DFT results

According to r2SCAN, CoTe(11-22) (No. 194) has a surface energy of 0.62 J/m2.